We ran r2SCAN on orthorhombic yttrium bismuth vanadium oxide YBi3V4O16 [C222, No. 21] and found that its longitudinal piezoelectric e constant maximised over direction is 0.04 C/m2, its maximum d_33 over all directions is 1.0 pC/N, its maximum shear piezoelectric coefficient d is 4.6 pC/N, its absolute hydrostatic piezoelectric constant d_h is 0.0 pC/N, its maximum longitudinal g coefficient is 3.3 mV m/N and its (k_t²)_max is 0.0 %.
When MgCd4Se5 [I-4] is calculated with r²SCAN+rVV10 and r²SCAN, the longitudinal piezoelectric e constant maximised over direction is 0.26 C/m2, the maximum d_33 over all directions is 5.9 pC/N, the maximum shear piezoelectric coefficient d is 10.2 pC/N, the absolute hydrostatic piezoelectric constant d_h is 0.0 pC/N, the maximum longitudinal g coefficient is 71.9 mV m/N and the (k_t²)_max is 1.0 %.
When monoclinic potassium zinc bromide K2ZnBr4 [P2_1, No. 4] is calculated with r²SCAN+rVV10 and r²SCAN, the longitudinal piezoelectric e constant maximised over direction is 0.41 C/m2, the maximum d_33 over all directions is 22.4 pC/N, the maximum longitudinal g coefficient is 256 mV m/N, the maximum effective transverse piezoelectric coefficient e_31,f is 0.31 C/m2 and the maximum harvesting FOM (e_31,f)²/(ε_0ε_r) is 1.2 GPa.
When Rb2O2H2SeCl4 [Cmc21] is calculated with r2SCAN, the longitudinal piezoelectric e constant maximised over direction is 0.19 C/m2, the absolute hydrostatic piezoelectric constant d_h is 4.0 pC/N, the maximum longitudinal g coefficient is 150 mV m/N and the (k_t²)_max is 1.8 %.
We ran r2SCAN on Ca2LaTaN4 [Pmn21] and found that its longitudinal piezoelectric e constant maximised over direction is 1.89 C/m2, its maximum d_33 over all directions is 83.5 pC/N, its maximum shear piezoelectric coefficient d is 90.9 pC/N, its absolute hydrostatic piezoelectric constant d_h is 23.7 pC/N, its maximum longitudinal g coefficient is 247 mV m/N and its (k_t²)_max is 22.7 %.
When NaCa4(BO3)3 [Ama2] is calculated with r2SCAN, the longitudinal piezoelectric e constant maximised over direction is 0.94 C/m2, the absolute hydrostatic piezoelectric constant d_h is 3.0 pC/N, the maximum longitudinal g coefficient is 103 mV m/N, the (k_t²)_max is 3.0 %, the maximum effective transverse piezoelectric coefficient e_31,f is 1.94 C/m2 and the maximum harvesting FOM (e_31,f)²/(ε_0ε_r) is 18.1 GPa.
We ran r2SCAN on tetragonal Zr-Ni-Bi compound Zr3Ni4Bi4 [I-42m, No. 121] and found that its longitudinal piezoelectric e constant maximised over direction is 0.18 C/m2, its maximum d_33 over all directions is 1.6 pC/N, its maximum shear piezoelectric coefficient d is 3.0 pC/N, its absolute hydrostatic piezoelectric constant d_h is 0.0 pC/N, its maximum longitudinal g coefficient is 7.5 mV m/N and its (k_t²)_max is 0.1 %.
We ran r2SCAN on triclinic zirconium titanium oxide ZrTi2O6 [P1, No. 1] and found that its longitudinal piezoelectric e constant maximised over direction is 0.74 C/m2, its maximum d_33 over all directions is 3.9 pC/N, its maximum shear piezoelectric coefficient d is 6.0 pC/N, its absolute hydrostatic piezoelectric constant d_h is 4.0 pC/N, its maximum longitudinal g coefficient is 10.6 mV m/N and its (k_t²)_max is 0.4 %.
When hexagonal La3AgGeS7 [P6_3, No. 173] is calculated with r2SCAN, the longitudinal piezoelectric e constant maximised over direction is 0.57 C/m2, the maximum d_33 over all directions is 10.4 pC/N, the maximum shear piezoelectric coefficient d is 14.0 pC/N, the absolute hydrostatic piezoelectric constant d_h is 1.5 pC/N, the maximum longitudinal g coefficient is 67.2 mV m/N and the (k_t²)_max is 2.0 %.
We ran r2SCAN on orthorhombic Ca3GeS4 [Pmm2, No. 25] and found that its longitudinal piezoelectric e constant maximised over direction is 1.28 C/m2, its maximum d_33 over all directions is 11.9 pC/N, its maximum shear piezoelectric coefficient d is 31.2 pC/N, its absolute hydrostatic piezoelectric constant d_h is 2.7 pC/N, its maximum longitudinal g coefficient is 38.9 mV m/N and its (k_t²)_max is 2.8 %.
We ran r²SCAN+rVV10 and r²SCAN on ZnIn2Te4 [I-42m] and found that its longitudinal piezoelectric e constant maximised over direction is 0.18 C/m2, its maximum d_33 over all directions is 3.6 pC/N, its maximum shear piezoelectric coefficient d is 7.2 pC/N, its absolute hydrostatic piezoelectric constant d_h is 0.0 pC/N, its maximum longitudinal g coefficient is 34.3 mV m/N and its (k_t²)_max is 0.5 %.
When cubic lithium gallium silicide LiGaSi [F-43m, No. 216] is calculated with r2SCAN, the longitudinal piezoelectric e constant maximised over direction is 0.15 C/m2, the maximum d_33 over all directions is 1.1 pC/N, the maximum shear piezoelectric coefficient d is 2.0 pC/N, the absolute hydrostatic piezoelectric constant d_h is 0.0 pC/N, the maximum longitudinal g coefficient is 6.5 mV m/N and the (k_t²)_max is 0.1 %.